Calculated properties

PdPt2Sb2 in R-3m, -1% uniaxial strain along [1-100] / r²SCAN / lowest zone-centre optic mode frequency (negative when imaginary) 67.39 cm⁻¹